compound	space group	method	ΔHf [eV atom⁻¹]
Zn12Sn5Si7N24	P1	DFT-r2SCAN	-0.6